[RPBE ΔSCF on r2SCAN+rVV10 geometries] clean C54 TiSi2(001) surface, C atom (bonded to 3 H and C; one of 4 alike) of intact adsorbed SiH2(NEt2)2, surface coverage 0.64 nm⁻² (remark: not checked against measurements; the thin slab distorts; the surface is metastable, as it has a lower form; partly dissociated, with a bond stretched by over 18%): core-level C 1s binding-energy shift (relative to C bonded to 3 H and C in gaseous SiH2(NEt2)2, after adding the adsorbate-free surface's work function) = -1.48 eV
[HSE06 on r2SCAN geometries] amorphous In-Ga-Zn-O (In:Ga:Zn = 1:1:2), Zn atom (bonded to 4 O; to 5 O without the defect; 2.32 Å from the defect) at an O vacancy (charge +2; the missing O was bonded to 1 In and 3 Zn; nearest metals Zn at 2.0 Å, Zn at 2.0 Å, Zn at 2.3 Å, In at 2.4 Å and In at 3.3 Å) (remark: such values missed their lab check; a learned potential made the glass; includes a lasting rearrangement of the glass; the sign means little, as η is near 1): quadrupole coupling C_Q of ⁶⁷Zn = -16.8 MHz